{"compound": "monoclinic Ge2Bi2Te5", "space_group": "Cm", "system": "biaxially strained by +2% in the (100) plane", "method": "PET-OMat-S (machine-learned potential)", "volume per atom [Å^3/atom]": 35.2}
{"compound": "hexagonal zinc telluride", "space_group": "P6_3mc", "system": "uniaxial strain ∥ [0001]: -2%", "method": "PET-OMat-S+D3(BJ) (machine-learned potential)", "lowest q = 0 optical phonon frequency ν_opt (minus sign if imaginary) [1/cm]": 26.09}